{"compound": "aqueous cleavage of the Si-O bond of Si(OPO(OH)2)(OSiH3)2-OSiH3 (a cluster model of SiO2) by HF2⁻", "system": "explicit solvation by 3 further H2O, 1 mol dm⁻³ etchant, associative mechanism as an alternative to the lowest route found", "method": "ωB97M-V/SMD//B3LYP-D4", "remark": "this method missed its lab check", "Gibbs energy barrier at 25 °C (largest rise from the reactants or any minimum reached first) [kJ/mol]": 27.1}
{"compound": "the aqueous oxidation of the Si-Si bond of SiH2(SiH3)-SiH3 (a cluster model of silicon) by H2O2 with H3O⁺", "system": "3 further explicit waters, etchant at 1 mol/L, its parts already together, one-step oxidation", "method": "r2SCAN-D4/SMD//B3LYP-D4", "remark": "this method missed its lab check", "Gibbs energy barrier at 25 °C (largest rise from the reactants or any minimum reached first) [kJ/mol]": 80.7, "log10 of the Eyring rate per bond in s⁻¹ (25 °C, 1 mol/L of preassociated etchant)": -1.3}
{"compound": "aqueous-phase reaction of HF₂⁻ with Ge(GeH₃)₃-GeH₃ (Ge cluster model) that breaks the Ge-Ge bond", "system": "direct reaction in 1 M etchant without forming an adduct, 3 extra explicit solvent waters", "method": "LC-ωPBE-D3(BJ)/SMD//B3LYP-D4", "remark": "this method missed its lab check; ωB97M-V's barriers for Ge and SiGe are far above those from measured etch rates", "Gibbs energy barrier at 25 °C (largest rise from the reactants or any minimum reached first) [kJ/mol]": 190.0, "log10 of the Eyring rate per bond in s⁻¹ (25 °C, 1 mol/L of etchant)": -20.5}
{"compound": "HF₂⁻ attack on a GeF₃-SnH₃ cluster representing GeSn with Ge–Sn bond rupture in aqueous medium", "system": "3 additional explicit H₂O, etchant at 1 mol L⁻¹, associative reaction path", "method": "PBE0-D3(BJ)/SMD//B3LYP-D4", "remark": "this method missed its lab check; B3LYP-D4 and ωB97M-V disagree, so the saddle may be misplaced", "Gibbs energy barrier at 25 °C (largest rise from the reactants or any minimum reached first) [kJ/mol]": 113.7, "log10 of the Eyring rate per bond in s⁻¹ (25 °C, 1 mol/L of etchant)": -7.1}